DFT results

PdNiGeSi in P21/m, no. 11 by r²SCAN+rVV10 -> formation energy from the elements -0.42 eV/atom
Te2As2S (010) in C2/m, no. 12, 7.7 Å thin film by DFT-PBE -> mean nearest-neighbour (NN) spacing 2.465 Å, z_max − z_min of the slab's atomic positions 6.402 Å, shortest interatomic contact 2.134 Å
In2AlP3 (010) in Cc, no. 9, 10.5 Å thin film by PBEsol+D3(BJ) -> calculated lowest direct bandgap 1.438 eV
TaNbN2 (11-20) in P-6m2, no. 187, 8.9 Å thin film by DFT-PBE -> work function φ 4.00 eV
Sn3Si2Ge5 in R3m, no. 160 by LAK -> formation energy from the elements 0.10 eV/atom
alpha-SnO, Sb on the Sn site, with 25% antimony by r²SCAN+rVV10 -> electronic density of states near the Fermi level (within about 0.4 eV) 0.187 states/eV per atom
wurtzite ZnS in P63mc, (10-10) surface, 6.6 Å film by Stillinger-Weber (force field) -> surface energy per unit area 1.03 J/m2
MgScAlO4 in R3m, no. 160 by DFT-PBEsol -> V/N 10.8 Å3/atom